crystal & system & method & work function (1.0 per nm²) [eV] & mean Bader charge per adsorbate (1.0 per nm²) [e] & work function (4.0 per nm²) [eV] & mean Bader charge per adsorbate (4.0 per nm²) [e] & work function (8.0 per nm²) [eV] & mean Bader charge per adsorbate (8.0 per nm²) [e] \\
\hline
SiF-covered Si-terminated Mo$_{5}$Si$_{3}$(110) & cell cross-section 1.01 nm^2 & rev-vdW-DF2 & 5.01 & -0.06 & 5.58 & -0.04 & 6.25 & -0.03 \\